L10 AgAu, (110) surface plane, d_slab = 10.3 Å / MACE-MPA-0 (machine-learned potential) / surface energy per unit area: 0.8 J m-2
cubic BAs, (110) surface plane, d_slab = 15.3 Å / PBE+D3(BJ) / EA: 4.7 eV
trigonal CdMgSTe (space group P3m1, #156) / HSE06@PBE / calculated bandgap energy: 1.4 eV
hexagonal Sc3YB8 (space group P6/mmm, #191), neutral Sc vacancy defect (Vac_Sc), supercell size: 24 atoms / DFT (r2SCAN) / density of states N(E) averaged over approximately E_F ± 0.4 eV: 0.233 states/eV per atom